First-principles data

NaNdTiO4 (P4/nmm) was studied in r²SCAN, where its average Bader charge of Na equals 0.89 e, its average Bader charge of Nd equals 2.18 e, its average Bader charge of Ti equals 2.27 e and its average Bader charge of O equals -1.34 e.

ZrFeIrIn (F-43m) was studied in r²SCAN, where its average Bader charge of Zr equals 1.56 e, its average Bader charge of Fe equals -0.07 e, its average Bader charge of Ir equals -1.76 e and its average Bader charge of In equals 0.27 e.

orthorhombic SrMg2Zn (Cmcm) was studied in r²SCAN, where its average Bader charge of Sr equals 1.25 e, its average Bader charge of Mg equals 0.77 e and its average Bader charge of Zn equals -2.79 e.

Within r2SCAN+rVV10, tetragonal Ba2Ag3InBi4 (P-4m2) is found to have an average Bader charge of Ba of 1.33 e, an average Bader charge of Ag of -0.28 e, an average Bader charge of In of 0.15 e and an average Bader charge of Bi of -0.49 e.

orthorhombic Cs3Ag2O4 (Cmcm) was studied in r²SCAN, where its average Bader charge of Cs equals 0.83 e, its average Bader charge of Ag equals 0.89 e and its average Bader charge of O equals -1.07 e.

Within r2SCAN+rVV10, orthorhombic AgIO3 (Pbca) is found to have an average Bader charge of Ag of 0.71 e, an average Bader charge of I of 2.64 e and an average Bader charge of O of -1.12 e.

trigonal LaPdAuSn (P-3m1) was studied in r²SCAN, where its average Bader charge of La equals 1.64 e, its average Bader charge of Pd equals -0.75 e, its average Bader charge of Au equals -1.00 e and its average Bader charge of Sn equals 0.11 e.

Within r²SCAN, SrZn7Al5 (Imm2) is found to have an average Bader charge of Sr of 1.28 e, an average Bader charge of Zn of -0.50 e and an average Bader charge of Al of 0.44 e.

Within r²SCAN, Mo2NiRh6 (C2/m) is found to have an average Bader charge of Mo of 1.00 e, an average Bader charge of Ni of -0.03 e and an average Bader charge of Rh of -0.33 e.

monoclinic RbLiHgBr4 (P2_1/m) was studied in r2SCAN+rVV10, where its average Bader charge of Rb equals 0.86 e, its average Bader charge of Li equals 0.89 e, its average Bader charge of Hg equals 0.71 e and its average Bader charge of Br equals -0.62 e.

Sr2Ni4Sb3As (P-4m2) was studied in r²SCAN, where its average Bader charge of Sr equals 1.39 e, its average Bader charge of Ni equals -0.28 e, its average Bader charge of Sb equals -0.37 e and its average Bader charge of As equals -0.54 e.

monoclinic Pd5Si3 (C2/c) was studied in r²SCAN, where its average Bader charge of Pd equals -0.42 e and its average Bader charge of Si equals 0.70 e.